Ru2ScSiC in Cmcm / DFT-r2SCAN / ε′(633 nm): 3.0 / imaginary part of the dielectric function at 633 nm: 22
YZnAl2 in Cmcm / DFT-r2SCAN / ε′(633 nm): 1.8 / imaginary part of the dielectric function at 633 nm: 28
IrErSi in Pnma / DFT-r2SCAN / ε′(633 nm): 6.3 / imaginary part of the dielectric function at 633 nm: 13
NiY8Te4Se3 in R-3m / r2SCAN+rVV10 / ε′(633 nm): 0.95 / imaginary part of the dielectric function at 633 nm: 5.8
Sn2Au2Pd in C2/c / DFT-r2SCAN / ε′(633 nm): -14 / imaginary part of the dielectric function at 633 nm: 25
Fe7Ga in I4/mmm / DFT-r2SCAN / ε′(633 nm): -2.3 / imaginary part of the dielectric function at 633 nm: 16
BiSnPt6 in P4/mmm / DFT-r2SCAN / ε′(633 nm): 12 / imaginary part of the dielectric function at 633 nm: 36
Pt3Se2 in R32 / DFT-r2SCAN / ε′(633 nm): -5.3 / imaginary part of the dielectric function at 633 nm: 21